{"formula": "gaseous Si(allyl)Me3", "case": "name: (allyl)trimethylsilane", "xc": "G0W0@ωB97X-D3(BJ)//ωB97X-D3(BJ)", "vertical ionization energy from occupied level 7 (counted from the HOMO, degenerate levels as one) [eV]": 13.9, "vertical ionization energy from occupied level 8 (counted from the HOMO, degenerate levels as one) [eV]": 14.3, "vertical ionization energy from occupied level 9 (counted from the HOMO, degenerate levels as one) [eV]": 14.6, "vertical ionization energy from occupied level 10 (counted from the HOMO, degenerate levels as one) [eV]": 14.7, "vertical ionization energy from occupied level 11 (counted from the HOMO, degenerate levels as one) [eV]": 15.6, "vertical ionization energy from occupied level 12 (counted from the HOMO, degenerate levels as one) [eV]": 15.9}